Calculated properties

At the r2SCAN+U level, Ca12Fe3InAl4Zr8Si4O48 in C2 shows a calculated minimum direct band gap of 3.29 eV and a calculated band gap including spin-orbit coupling of 3.29 eV.
According to hybrid DFT (HSE06), Pb4Zr3TiO12 in Pm has a calculated bandgap energy of 3.93 eV.
At the an optimally tuned hybrid with spin-orbit coupling level, monoclinic AlNbO4 shows a calculated bandgap energy of 5.95 eV.
According to DFT (r2SCAN), BO2Tl in P41 has a ρ_calc of 6.35 g cm⁻³, an E_compound − E_competing phases of -7 meV/atom and an E_coh per atom of 5.46 eV atom⁻¹.
At the G0W0@r2SCAN level, GeHf3O8 in I-42m (gap: G0W0) shows a calculated minimum direct G0W0 band gap without excitonic effects of 7.12 eV.
At the RPA, on RPBE's structures level, HgNdPt4(111) surface in F-43m shows a ΔE_H* (RPA) of -0.61 eV, a CO adsorption energy (RPA) of -1.68 eV and a ΔE_H* − ΔE_CO* at the RPA level of 1.08 eV.
At the hybrid DFT (HSE06) level, LaSc3Te6 in P21/m shows a calculated minimum direct band gap of 0.53 eV, a ρ_calc of 5.73 g cm⁻³ and an E_compound − E_competing phases of 34 meV/atom.
According to DFT (r2SCAN), Ca3GeO9Si2(001) surface in P-1 has a surface energy per unit area of 0.77 J/m^2.